{"compound": "hexagonal gallium nitride", "system": "Si(Ga)-V(Ga) associate, charge 0, C1 symmetry, local vibrational mode: the highest of 7, mainly a stretch of N-Si", "method": "r²SCAN", "remark": "the ground state's spin is unsure", "mode kinetic energy fraction on N at 1.70 Å from the defect's Si": 0.72, "mode kinetic energy fraction on the defect Si": 0.24, "polar angle θ of the displacement relative to c (defect Si) [degrees]": 69}
{"compound": "monoclinic HfO2", "space_group": "P21/c", "system": "Si on Hf's site next to Si on Hf's site, charge +1, C1 symmetry, local vibrational mode: the highest of 2, mainly a stretch of O-Si", "method": "r²SCAN", "mode kinetic energy fraction on O at 1.64 Å from the defect's Si": 0.74, "fraction of the mode's kinetic energy on the defect Si atom that is closer to its nearest O": 0.17, "mode kinetic energy fraction on O at 1.71 Å from the defect's Si": 0.03}
{"compound": "3C-silicon carbide", "system": "C(Si)-O(C) associate, 3C polytype, charge +2, C3v symmetry, local vibrational mode: the only one, 2-fold degenerate", "method": "r²SCAN", "remark": "may lie within the host's longitudinal optical band", "mode kinetic energy fraction on the defect C": 0.53, "fraction of the mode's kinetic energy on one C atom 1.52 Å from the defect C atom": 0.11, "fraction of the mode's kinetic energy on one C atom 1.53 Å from the defect C (larger fraction of 2 such atoms)": 0.11, "fractional contribution to the mode kinetic energy from the lesser contributor of 2 carbon atoms 1.53 Å from the defect's carbon": 0.10}